Computed values

Task: estimate the HISS result for Co incorporated on the Y sublattice (Co_Y) in cubic Y2O3 (Y site with O coordination number 6 and average bond distance 2.28 Å, supercell moment 3 μB for charge +1, 4 μB for charge 0, metastable atomic arrangement for charge +1) (remark: the same atoms are lower as another defect; such values missed their lab check).
Answer: relaxation energy in charge state +1, from the equilibrium geometry of charge state 0 0.94 eV, HR factor, q = +1, starting at the q = 0 geometry 23, effective vibrational energy ħΩ of the charge +1 state along the +1/0 configuration coordinate 34 meV, relaxation energy in charge state 0, from the equilibrium geometry of charge state +1 1.29 eV, HR factor, q = 0, starting at the q = +1 geometry 35 and effective vibrational energy ħΩ of the charge 0 state along the +1/0 configuration coordinate 32 meV

Q: What does r2SCAN with half a core hole give for an O atom (of a hydroxyl; neighbours In at 2.16 Å (which has 6 O), In at 2.20 Å (6 O), In at 2.36 Å (6 O); H at 0.975 Å; 0.98 Å from the defect) at interstitial H (charge +1; as a hydroxyl; nearest metals In at 2.5 Å, Zn at 2.6 Å, In at 2.6 Å, Zn at 2.7 Å and Zn at 2.8 Å) in amorphous In-Ga-Zn-O (In:Ga:Zn = 2:1:3) (1 eV smearing, energy calibration from the experimental ZnO peak position) (remark: not checked against measurements; a learned potential made the glass)?
A: The absolute height of the 1st of 3 peaks in the oxygen K-edge absorption spectrum is 0.90 Mb, the cross section at the 2nd of 3 maxima in the O K-edge NEXAFS is 0.97 Mb and the O K-edge XANES intensity at the top of peak 3 of 3 (as a cross section) is 1.11 Mb.

Task: estimate the HSE06 result for a single O vacancy in the near-interface region of an amorphous Al2O3/(-201)-oriented β-Ga2O3 structure (site in the amorphous Al2O3 film, 3.7 Å off interface 1, CN = 3 (Al)) (remark: one site in one model).
Answer: total spin magnetic moment (q = +2) 0.00 μ_B and d_min(Al–Al) across the vacancy, q = +2 4.25 Å

Q: What does LAK on r2SCAN geometries give for Re-doped β-Ga2O3 (C2/m, 4.17% of Ga sites substituted, 1.6×10²¹ cm⁻³) (neutral dopant in a periodic supercell, site coordinated by 6 O, undoped r2SCAN lattice parameters, C_s site symmetry, without SOC) (remark: not checked against measurements; dopant states pin the Fermi level, so the carrier count is an estimate)?
A: The theoretical average energy above E_v of the dopant-induced gap band in the majority-spin channel is 2.42 eV, the theoretical energy of the in-gap impurity band bottom in the majority-spin channel with respect to the valence band edge is 2.19 eV, the theoretical height of the majority-spin in-gap dopant band top above the VB edge is 2.67 eV, the occupied fraction of the impurity-derived majority-spin gap states is 100 %, the dopant (Re) contribution to the spin-majority defect band in the gap is 77 % and the contribution of the atoms neighboring Re to the majority-spin in-gap impurity band is 15 %.

Q: What does ωB97X-D3(BJ) give for the insertion reaction WBr5 + SiHCl → W(SiHBrCl)Br4 in the gas phase (remark: the bond is only partly broken in the product)?
A: The Hirshfeld charge on W in the product is 0.26 e and the Hirshfeld charge on Si in the product is 0.22 e.

Q: What does LAK on r2SCAN geometries give for InP (F-43m) with N on 6.25% of the P sites (1.2×10²¹ cm⁻³) (periodic array of neutral dopants, at the undoped r2SCAN+rVV10 lattice, no spin-orbit coupling) (remark: not checked against measurements)?
A: The theoretical band gap of the pristine host is 1.605 eV and the theoretical gap between occupied and unoccupied bands of the doped supercell at the sampled k-points is 0.981 eV.

Task: estimate the HSE06 on r2SCAN geometries result for a Ga atom (bonded to 4 O; 3.32 Å from the defect) at an O vacancy holding one H (charge +1; as H on metal; the missing O was bonded to 3 Ga; nearest metals Ga at 1.8 Å, Ga at 2.1 Å, Ga at 2.4 Å, Ga at 3.2 Å and Ga at 3.5 Å) in amorphous Ga2O3 (a-Ga2O3) (remark: such values missed their lab check; a learned potential made the glass).
Answer: quadrupole interaction constant C_Q of the ⁷¹Ga nucleus -7.9 MHz

Q: What does r2SCAN+rVV10 give for a loss peak (mostly the Si-H stretch of SiH bonded to three Si) in the infrared difference spectrum (after less before, reacting groups only, field normal to the surface, 20 cm-1 line width) of the step H* + H* → H2(g) (at the two atoms of one dimer (Si-H and Si-H)) on otherwise clean Si(001)-2×1 (2.4 nm² cell) (remark: not checked against measurements; the product may have lower forms)?
A: The magnitude of the negative IR difference peak per cell, as the intensity of one line of equal height is 24 km/mol.

Task: estimate the HSE06 result for vanadium incorporated on the Ga sublattice in zinc-blende GaAs in F-43m, no. 216 (charge 0, spin 1, about Td symmetry, nucleus: V with 4 As at 2.47 Å, part of the defect and with the most spin).
Answer: N↑ − N↓ in the atom's Voronoi cell 2.196 electrons, net s-electron spin within the atom's projector augmented-wave sphere 0.022 electrons, local p-channel spin population (PAW-sphere projection) 0.007 electrons and d-projected spin magnetization within the atom's PAW sphere 1.996 electrons

Task: estimate the HSE06 result for interstitial Si in cubic Sc2O3 in Ia-3 (remark: a lower state may be missing; a charge may not be stable; this method missed its lab check on levels).
Answer: 300 K emission peak width (FWHM) for capture of a VBM hole by the +1 charge state 0.63 eV

Q: What does HSE06 give for Mg incorporated on the B sublattice (Mg_B) in h-BN in P6_3/mmc, no. 194 (at the measured lattice, charge 0, spin 1/2, about C1 symmetry, nucleus: Mg with 4 N at 1.90 to 2.17 Å, part of the defect, 1.99 Å from the atom with the most spin) (remark: the isotropic part lacks core polarization)?
A: The ²⁵Mg A-tensor eigenvalue closest to zero is 6.93 MHz, the ²⁵Mg HFC principal component A_ii (middle in magnitude) is 9.24 MHz and the principal value of A(²⁵Mg) with the greatest magnitude is 9.81 MHz.

Q: What does transition-state theory on HSE06-D3(BJ)//r2SCAN+rVV10 with a ωB97M-V cluster correction give for the reaction O-H* + TiCl4 → O-TiCl3* + HCl (first ligand exchange) on 4H-SiC(0001) with a monolayer of OH bonded atop the surface Si atoms, one per Si (simulation cell of area 0.98 nm²) (remark: r2SCAN+rVV10 missed its lab check on barriers; a higher saddle may lie on the way; on the hexagonally stacked one of this polytype's two terraces)?
A: The log10(k/s⁻¹) from the adsorbed state at 300 °C is 4.4 and the log10(k/s⁻¹) from the adsorbed state at 400 °C is 5.3.

Task: estimate the TASK result for interstitial F atom in the vicinity of the a-HfO2/a-InGaZn4O7 interface (depth of 1.9 Å in amorphous HfO2 from interface 1, 3 Hf neighbor(s) in charge state +1, 4 Hf neighbor(s) in charge state -1) (remark: one site in one model; shallow levels aren't counted; includes a wider rearrangement of the stack; the defect moves or rebonds away from this site).
Answer: equilibrium charge state for E_F = E_VBM of a-InGaZn4O7 1 e and stable charge q with the Fermi energy at the amorphous InGaZn4O7 conduction-band edge -1 e

Task: estimate the rev-vdW-DF2 result for an ordered monolayer of the alcohol C8H18O (R-OH → RO* + ½ H2, R = octyl) on clean Rh(111) single-crystal surface (1-molecule cell, 4.02 molecules/nm²) (remark: this kind of calculation missed its lab check; such changes were mostly too negative).
Answer: overlayer-induced change in work function ΔW -2.03 eV

Q: What does r2SCAN with a full core hole give for an O atom (neighbours Ga at 1.82 Å (which has 4 O), In at 2.07 Å (6 O), In at 2.19 Å (5 O)) in amorphous In-Ga oxide (In:Ga = 2:1) (defect-free, quenched sample 4, rearranged to a lower form, 1 eV broadening, energy scale calibrated to ZnO's measured peak) (remark: such values missed their lab check; a learned potential made the glass)?
A: The rising-edge energy at 0.25 Mb in the O K-edge absorption spectrum is 532.13 eV, the intensity-weighted mean energy of the O K-edge absorption (528–548 eV) is 538.52 eV, the O K-edge XAS peak position (1st of 4 peaks) is 533.6 eV, the O K-edge absorption peak energy (2nd of 4 peaks) is 536.0 eV, the O K-edge absorption peak energy (3rd of 4 peaks) is 538.7 eV and the location of the 4th of 4 maxima in the O K-edge absorption cross-section is 544.0 eV.

Q: What does rev-vdW-DF2 give for CH3CC on Al/Rh-terminated RhAl(110) with 4.9 preadsorbed AlCl per nm² (A = 1.01 nm²) (remark: this method missed its lab check on clean surfaces)?
A: The formation energy (reference species: CH4(g), H2(g)) is 3.95 eV and the adsorption energy difference from the bare surface (positive if weaker) is 0.49 eV.

Q: What does r2SCAN give for an O atom (bonded to 2 Ga and 1 Zn; to 1 In, 2 Ga and 1 Zn without the defect; 2.36 Å from the defect) at an O vacancy (charge +2; the missing O was bonded to 2 Ga and 1 Zn; nearest metals Ga at 1.9 Å, Zn at 2.3 Å, Ga at 2.6 Å, Zn at 3.2 Å and Zn at 3.2 Å) in amorphous In-Ga-Zn-O (In:Ga:Zn = 1:2:1) (remark: not checked against measurements; a learned potential made the glass; without the cell's charged background, about 0.2 eV higher per unit of positive charge; with the core hole its sign may differ)?
A: The initial-state O 1s core-level binding energy shift relative to the O average in the defect-free film is 0.36 eV and the initial-state oxygen 1s core-electron binding energy minus that of the same atom without the defect is 0.22 eV.

Task: estimate the r2SCAN on HSE06 geometries result for a Sc–Ta defect pair (Sc_Hf–Ta_Hf) in HfZrO4 in Pc, no. 7 (polar orthorhombic phase, Hf and Zr in alternate (001) planes, charge +1, spin 1/2, about C1 symmetry, nucleus: O with 2 Hf at 2.04 to 2.22 Å and 1 Zr at 2.15 Å, 2.56 Å from the atom with the most spin).
Answer: oxygen-17 quadrupole coupling constant (QCC) 2.01 MHz and N↑ − N↓ in the atom's Voronoi cell 0.126 electrons

Q: What does r2SCAN-D4/SMD//B3LYP-D4 with 12 explicit outer waters give for the aqueous equilibrium [Co(H2PO4)(H2O)5]²⁺ + H2PO4⁻ ⇌ [Co(H2PO4)2(H2O)4]⁺ + H2O (ligand, in any protonation state: phosphate) (remark: the same calculation in ωB97M-V/SMD missed its lab check; the method's mean absolute error on like measurements is 2.9 log units; a structure keeps a stray imaginary mode)?
A: The log10 of the stability constant at 25 °C is 3.2.

Q: What does PBE0-D3(BJ)//ωB97X-D3(BJ) give for the gas-phase conversion of MoCl4 to Mo(SiCl3)Cl3 via silylation by Si2Cl6 with release of SiCl4 (remark: not checked against measurements)?
A: The enthalpy of reaction at 298 K is -15.1 kJ/mol.

Q: What does r2SCAN on HSE06 geometries give for Pd incorporated on the Zn sublattice (Pd_Zn) in zincite (ZnO) (charge 0, spin 1, about Cs symmetry, nucleus: O with 3 Zn at 1.93 to 1.97 Å and 1 Pd at 2.13 Å, 2.13 Å from the atom with the most spin, mean of 2 alike)?
A: The oxygen-17 quadrupole coupling constant (QCC) is -0.93 MHz and the N↑ − N↓ in the atom's Voronoi cell is 0.111 electrons.

Task: estimate the r2SCAN+rVV10 result for a shorted capacitor of polar (Pca21) Hf0.5Zr0.5O2 (001) between W(110) electrodes (8 cation planes thick, ordered alloy, bcc W strained to fit the film, abrupt single-domain model, polarization counted from cubic fluorite, with Pt in place of the metal of the electrode's first plane at its top interface, polarized toward the top interface) (remark: not checked against measurements; an electrode reconstructed).
Answer: out-of-plane polarization at the film center normalized to the bulk value 123 %

Task: estimate the HSE06 on r2SCAN+rVV10 geometries result for non-polar orthorhombic (Pbcn) HfO2 with La on 12.5% of the cation sites and compensating vacancies on 3.12% of the O sites, with the dopants filling adjacent cation planes in turn, normal to the polar phase's b axis (no external stress, supercell composition Hf28La4O62) (remark: not checked against measurements).
Answer: ΔE_HOMO relative to the polar Pca2_1 phase, aligned at the anions -0.37 eV and conduction band minimum relative to that of the polar Pca21 phase (aligned at the anions) 0.02 eV

Q: What does r2SCAN give for interstitial hydrogen near the 4H-SiC(0001)/Al2O3 interface (interface 2, Al2O3 against the C face ((000-1)) of 4H-SiC, 5.1 Å into the 4H-SiC, bonded to 1 C and 1 Si when charged +1, to 3 Si when charged -1) (remark: one site in one model; shallow levels aren't counted)?
A: The stable charge state at the VBM of 4H-SiC is 1 e and the defect charge state with the Fermi level at the conduction band edge of 4H-SiC is -1 e.

Task: estimate the r2SCAN+rVV10 result for the reaction Si-C + HCl → Si-Cl + H-C of one molecule with one Si-C bond in Si46N32C26H28 model of a-SiCN:H at 21 at% H (for a single site chosen for its low-energy transition state, bond length 1.94 Å, the Si under attack bound to 2 N and 2 C and the departing C to 4 Si, Si–C–Si angles to the bond 85°, 91° and 134°) (remark: the glass is a bond-switching model; this glass's gap and easiest reactions may be those of defects).
Answer: change in zero-point energy on forming the prereaction complex from the gas-phase molecule and the empty glass 0.05 eV and reaction-energy zero-point correction ΔZPE (free gas and pristine glass as reference) 0.16 eV

Task: estimate the r2SCAN+rVV10 result for the ligand transfer F* + AlH(CH3)2 → H* + AlF(CH3)2, which hands H to a top Al atom (originally bonded to 5 F) on amorphous AlF3 (1.39 nm² cell) (remark: one site of one small amorphous model).
Answer: zero-point correction to the activation barrier from the adsorbed state -0.05 eV, zero-point energy correction to the transition-state energy, relative to the separated reactants 0.07 eV, ZPE correction to E_ads before reaction 0.11 eV and difference in zero-point vibrational energy between the separated products and the separated reactants 0.02 eV

Q: What does HISS + transition-state theory with r2SCAN prefactors give for O vacancy in amorphous In–Ga–Zn–O with a cation ratio In:Ga:Zn of 10:1:1 (structure 2, 177 atoms per cell) (remark: a learned potential made the glass; not checked against measurements)?
A: The log10 D (cm²/s) at 100 °C, q = +2 is -20.4 and the log10 D (cm²/s) at 200 °C, q = +2 is -16.6.

Task: estimate the RPBE result for AlAs in F-43m (under a constant hydrostatic pressure of 4 GPa, in tension along [100], other stresses relaxed, stress and strain counted from the hydrostatic state) (remark: past the first instability in r2SCAN).
Answer: Cauchy stress at 27.5% tensile strain 23.4 GPa, Cauchy stress at 30% tensile strain 23.9 GPa, Cauchy stress at 32.5% tensile strain 23.6 GPa and Cauchy stress at 35% tensile strain 21.2 GPa

Q: What does ωB97M-V//r2SCAN+rVV10 give for the reaction Sn(C2H5)2* + 2 F* → Sn vacancy + SnF2(C2H5)2(g) at a top Sn atom (originally bonded to 5 O and 1 F) on fluorinated rutile SnO2(110), with 9.3 F per nm² (1.29 nm² cell) (remark: not checked against measurements; a state may be metastable; sensitive to the slab's thickness)?
A: The desorption energy of the etching product is 3.18 eV.

Task: estimate the r2SCAN result for a Ga atom (bonded to 4 O; 2.47 Å from the defect) at interstitial H (charge -1; as a hydroxyl; nearest metals Ga at 2.5 Å, Zn at 2.5 Å, Zn at 2.5 Å, Ga at 3.0 Å and Ga at 3.0 Å) in a-GaZnO (Ga:Zn = 2:1) (remark: such values missed their lab check; a learned potential made the glass; metals trap two of the electrons; includes a lasting rearrangement of the glass; the sign means little, as η is near 1).
Answer: quadrupole interaction constant C_Q of the ⁷¹Ga nucleus 12.7 MHz and electric field gradient asymmetry parameter 0.97

Task: estimate the r2SCAN on HSE06 geometries result for a Sr–W defect pair (Sr_Hf–W_Hf) in monoclinic HfO2 (charge +1, spin 1/2, about C1 symmetry, nucleus: O with 1 O at 2.07 Å and 4 Hf at 2.21 to 2.49 Å, 2.07 Å from the atom with the most spin) (remark: this charge is never the stable one).
Answer: oxygen-17 quadrupole coupling constant (QCC) -6.28 MHz and N↑ − N↓ in the atom's Voronoi cell 0.431 electrons

Q: What does RPBE on r2SCAN geometries give for vacancy-assisted W migration in RuSi in Pm-3m, no. 221 (substitutional on the Si site, paired with V_Si) (remark: not checked against measurements; may not be converged with the cell's size)?
A: The impurity–vacancy binding energy (positive if attractive) is 0.49 eV.